Computed values

Q: What does r2SCAN with independent particles and HSE06's gap give for Be4Si11H21 (space group #2)?
A: The constringence is 10.8, the polarization-dependent absorption edge shift is 1.50 eV, the ion-clamped dielectric constant within the independent-particle approximation (IPA) is 3.88, the theoretical maximum solar cell efficiency for a film 500 nm thick is 1.3 % and the α(589 nm) is 0.00 per μm.

Q: What does r2SCAN with independent particles and HSE06's gap give for LaTa7O19 (space group P-6c2)?
A: The constringence is 28.8, the polarization-dependent absorption edge shift is 0.29 eV, the ion-clamped dielectric constant within the independent-particle approximation (IPA) is 4.67, the theoretical maximum solar cell efficiency for a film 500 nm thick is 0.0 % and the α(589 nm) is 0.00 per μm.